Computed values

[rev-vdW-DF2] reaction Ru(cymene)(tmm)* → Ru(cyclo[C(C(CH3)2)CHCHC(CH3)CHCH])(tmm)* + H* on Ru(0001) precovered with 5.0 H per nm², 1.59 nm² cell, cymene: p-cymene, tmm: trimethylenemethane (remark: this method missed its lab check on clean surfaces' barriers; the search may have missed a lower arrangement of the layer; any barrier to entering the layer is left out): energy of the transition state relative to the gas-phase reactant = -1.46 eV
[RPBE//rev-vdW-DF2] the reaction Mo((CH3)3CN)2(N(CH3)2)2* → Mo((CH3)3CN)2(N(CH3)2)* + N(CH3)2* on Mo(110) precovered with 4.6 NH per nm², 1.75 nm² cell: energy of the transition state relative to the gas-phase reactant = 1.30 eV, energy of the transition state less that on the clean surface, both relative to the gas = 1.09 eV